{"compound": "Ba3Mg2As2F4 (1 0 7) surface", "space_group": "I4/mmm, tetragonal", "method": "r²SCAN", "surface energy [J/m²]": 0.65}
{"compound": "Al2Ti3Si2O13 (11-20) surface", "space_group": "P312, trigonal", "method": "r²SCAN", "surface energy [J/m²]": 1.10}
{"compound": "SbSiSe3 (0001) surface", "space_group": "R-3, rhombohedral", "method": "r2SCAN+rVV10", "surface energy [J/m²]": 0.14}
{"compound": "HfRhBi", "space_group": "Pnma", "system": "(111) surface", "method": "r2SCAN+rVV10", "surface energy [J/m²]": 1.12}
{"compound": "Rb2Na2Sn2Sb2BrCl", "space_group": "R3m", "system": "(11-20) surface", "method": "r2SCAN+rVV10", "surface energy [J/m²]": 0.47}
{"compound": "Be2GaO2(BO3)", "space_group": "Imma, orthorhombic", "system": "(1 0 0) facet", "method": "r²SCAN", "surface energy [J/m²]": 0.98}
{"compound": "MnAg3", "space_group": "P4/nmm", "system": "(001) surface", "method": "r²SCAN", "surface energy [J/m²]": 0.99}
{"compound": "LaPd4Au (1 1 1) surface", "space_group": "F-43m, cubic", "method": "r²SCAN", "surface energy [J/m²]": 1.25}
{"compound": "ordered Cd2In0.5Ga0.5AsS2 (9 1 0) surface", "space_group": "Cm, monoclinic", "method": "r2SCAN+rVV10", "surface energy [J/m²]": 0.57}
{"compound": "CdNi2O4", "space_group": "R-3m", "system": "(02-21) surface", "method": "r²SCAN", "surface energy [J/m²]": 1.00}
{"compound": "Rb3ReO5 (1 0 1) surface", "space_group": "P2_1/c, monoclinic", "method": "r²SCAN", "surface energy [J/m²]": 0.19}
{"compound": "La2AlI3 (0001) surface", "space_group": "P-3m1, trigonal", "method": "r²SCAN", "surface energy [J/m²]": 0.03}
{"compound": "Hf2ReH (0 0 1) surface", "space_group": "Immm, orthorhombic", "method": "r2SCAN+rVV10", "surface energy [J/m²]": 2.23}
{"compound": "CdIn6Sb4Se4 (1 1 1) surface", "space_group": "F-43m, cubic", "method": "r2SCAN+rVV10", "surface energy [J/m²]": 0.53}
{"compound": "YHfTaO6 (10-11) surface", "space_group": "P312, trigonal", "method": "r²SCAN", "surface energy [J/m²]": 1.05}
{"compound": "ReBe3", "space_group": "Pm-3m", "system": "(211) surface", "method": "PBEsol", "surface energy [J/m²]": 2.63}
{"compound": "BiCuTe2 (01-12) surface", "space_group": "P3m1, trigonal", "method": "r²SCAN", "surface energy [J/m²]": 0.24}
{"compound": "HfTi2O6", "space_group": "Pbcn", "system": "(113) surface", "method": "r²SCAN", "surface energy [J/m²]": 1.25}
{"compound": "LiInSn2 (2 1 2) surface", "space_group": "P4/mmm, tetragonal", "method": "r²SCAN", "surface energy [J/m²]": 0.38}
{"compound": "ordered Mg0.25Cd0.25Zn0.5P (1 0 0) surface", "space_group": "P2_1, monoclinic", "method": "r²SCAN", "surface energy [J/m²]": 0.73}
{"compound": "ZnTiN2 (1 2 0) surface", "space_group": "Pna2_1, orthorhombic", "method": "r²SCAN", "surface energy [J/m²]": 1.75}
{"compound": "Hf3CN (0 1 2) surface", "space_group": "Fddd, orthorhombic", "method": "r²SCAN", "surface energy [J/m²]": 2.30}
{"compound": "RhAsTe", "space_group": "P213", "system": "(100) surface", "method": "r²SCAN", "surface energy [J/m²]": 0.92}
{"compound": "Cs3TaO4 (10-10) surface", "space_group": "P6_3mc, hexagonal", "method": "r²SCAN", "surface energy [J/m²]": 0.14}